* F-43m NbRuSb(110) on F-43m TaRuSb(110): r2SCAN+rVV10 ideal work of separation 4.55 J m⁻², shortest film–substrate distance 2.65 Å, interfacial dipole energy -0.109 eV
* ZrS2 (0001)/BaF2 (111) stack: r2SCAN+rVV10 ideal work of separation 0.232 J m⁻², shortest film–substrate distance 2.98 Å, interfacial dipole energy 0.173 eV
* F-43m AlP(110) on P21/m HfSe3(001): r2SCAN+rVV10 ideal work of separation 0.349 J m⁻², shortest film–substrate distance 3.11 Å, interfacial dipole energy 0.817 eV
* NaCl (100)/PrOCl (001) stack, lattice match 2: r2SCAN+rVV10 ideal work of separation 0.171 J m⁻², shortest film–substrate distance 3.29 Å, interfacial dipole energy -0.0431 eV
* V3Sn (110)/cubic C (110) stack, lattice match 2: r2SCAN+rVV10 (remark: this method failed a lab check: work of separation) ideal work of separation 6.01 J m⁻²
* SrF2 (110)/LaSb5O12 (10-14) stack: r2SCAN+rVV10 ideal work of separation 0.845 J m⁻², shortest film–substrate distance 2.02 Å, interfacial dipole energy -1.69 eV
* PbF2 (110)/SnF3 (100) stack: r2SCAN+rVV10 ideal work of separation 0.370 J m⁻², shortest film–substrate distance 2.10 Å, interfacial dipole energy -1.63 eV
* TiB2 (0001)/HfMo2 (111) stack: r2SCAN+rVV10 ideal work of separation 8.09 J m⁻², shortest film–substrate distance 2.35 Å, work function of TiB2 minus that of HfMo2 2.48 eV